With BEEF-vdW on rev-vdW-DF2 geometries, we obtain for an ordered monolayer of the thiol C11H25NS (R-SH → RS* + H*, R = 11-aminoundecyl, H* on a surface anion) on clean rutile TiO₂(110) (2.61 molecules/nm², 1 per cell) (remark: this kind of calculation missed its lab check; sensitive to the slab's thickness; such changes were mostly too negative) a Φ_coated − Φ_uncoated (step in E_vac at zero band bending) of -1.34 eV.

With BEEF-vdW on rev-vdW-DF2 geometries, we obtain for an ordered monolayer of the amine C8H19N (R-NH2 → RNH2*, R = octyl) on clean copper (110) surface (3.72 molecules/nm², 1 per cell) (remark: this kind of calculation missed its lab check; such changes were mostly too negative; a thicker slab binds a little more weakly) a work function shift relative to the uncoated surface of -2.02 eV.

With BEEF-vdW on rev-vdW-DF2 geometries, we obtain for an ordered monolayer of the phosphonic acid C12H11O3P (R-PO(OH)2 → RPO3H* + ½ H2, R = biphenyl-4-yl) on bare Ta(110) (3.72 molecules per nm², 2 per cell) (remark: this kind of calculation missed its lab check; such changes were mostly too negative) a work function shift relative to the uncoated surface of -2.27 eV.

Calculations on an ordered monolayer of the alkene C8H3F5 (Si-H* + R-CH=CH2 → Si-CH2CH2R*, R = pentafluorophenyl) on Si(111) with every atop Si site capped by one H atom (2.61 molecules/nm², 1 per cell) with rev-vdW-DF2 (remark: this kind of calculation missed its lab check; such changes were mostly too negative) yield a Φ_coated − Φ_uncoated (step in E_vac at zero band bending) of 0.86 eV.

With r2SCAN+rVV10 on rev-vdW-DF2 geometries, we obtain for an ordered monolayer of the amine C10H6F17N (R-NH2 → RNH2*, R = 1H,1H,2H,2H-perfluorodecyl) on clean palladium (111) surface (3.05 molecules/nm², 1 per cell) (remark: this kind of calculation missed its lab check; r2SCAN+rVV10's magnetism here may be an artefact; such changes were mostly too negative) a work function shift relative to the uncoated surface of -0.97 eV.

With BEEF-vdW on rev-vdW-DF2 geometries, we obtain for an ordered monolayer of the thiol C11H22S (R-SH → RS* + ½ H2, R = undec-10-enyl) on clean rhodium (111) surface (5.36 molecules/nm², 1 per cell) (remark: this kind of calculation missed its lab check; such changes were mostly too negative) a work function shift relative to the uncoated surface of -1.42 eV.

Calculations on an ordered monolayer of the thiol C6HF5S (R-SH → RS* + ½ H2, R = pentafluorophenyl) on clean tungsten (110) surface (2.83 molecules/nm², 1 per cell) with BEEF-vdW on rev-vdW-DF2 geometries (remark: this kind of calculation missed its lab check; such changes were mostly too negative; a packing with broken molecules is lower, so the layer may not last) yield a work function shift relative to the uncoated surface of 0.01 eV.

Calculations on an ordered monolayer of the phosphonic acid C6H7O3P (R-PO(OH)2 → RPO3H* + ½ H2, R = phenyl) on uncoated ZrN(100) substrate (4.77 molecules/nm², 2 per cell) with optB88-vdW on rev-vdW-DF2 geometries (remark: this kind of calculation missed its lab check; such changes were mostly too negative; noisy by about 0.05 eV) yield a work function shift relative to the uncoated surface of 0.02 eV.